* molybdenum chromium carbide Mo2Cr3C2 (space group No. 12), uniaxially strained by +2.4% along [100]: PBEsol strain energy 5.294 meV/atom, longitudinal stress in uniaxial tension (+) or compression (−) 6.991 GPa
* trigonal barium disilicide, (11-20) plane strained biaxially by +1.5%: PET-OMat-S (machine-learned potential) strain energy 2.996 meV/atom, average in-plane stress (tensile positive) 1.255 GPa
* C6Br6 (space group P21/c), -1.5% biaxial strain in the (100) plane: CHGNet 0.3.0+D3(BJ) (machine-learned potential) (remark: doubtful: it relaxed to a cell whose proportions differ from the given one's by over 8%) strain energy 0.385 meV/atom, average in-plane stress (tensile positive) -0.210 GPa
* intermetallic Ir7Sn (space group No. 225), uniaxially strained by +0.8% along [110]: GFN1-xTB (tight binding) strain energy 1.092 meV/atom, longitudinal stress in uniaxial tension (+) or compression (−) 2.581 GPa
* intermetallic PdSn4 (space group No. 68), (001) plane strained biaxially by +1%: PET-OMAD-S (machine-learned potential) strain energy 1.416 meV/atom, average in-plane stress (tensile positive) 0.934 GPa
* AuIn (space group Pnma), +3.6% uniaxial strain along [100]: r2SCAN+SOC (remark: doubtful) strain energy 3.060 meV/atom
* Au1 O1 S1 Y1 (space group No. 67), (001) plane strained biaxially by +1%: PBEsol strain energy 1.624 meV/atom, average in-plane stress (tensile positive) 1.586 GPa
* magnesium beryllium selenide MgBe3Se4 (space group No. 215), (001) plane strained biaxially by +1.5%: PET-OMat-S (machine-learned potential) strain energy 2.722 meV/atom, average in-plane stress (tensile positive) 1.450 GPa
* Cd2Hg2Te3S (space group P1), -3% uniaxial strain along [001]: mBEEF strain energy 2.126 meV/atom, longitudinal stress in uniaxial tension (+) or compression (−) -0.749 GPa
* Ba1 P10 Si7 (space group No. 1), (001) plane strained biaxially by +0.8%: PET-OMat-S (machine-learned potential) strain energy 1.033 meV/atom, average in-plane stress (tensile positive) 0.974 GPa
* copper tin telluride Cu2SnTe3 (space group No. 36), (001) plane strained biaxially by +2%: MACE-MPA-0 (machine-learned potential) strain energy 5.297 meV/atom, average in-plane stress (tensile positive) 1.394 GPa
* Sb4Se3 (space group R-3m), +3% biaxial strain in the (0001) plane, other dimensions held: rev-vdW-DF2 strain energy 16.36 meV/atom, average in-plane stress (tensile positive) 2.986 GPa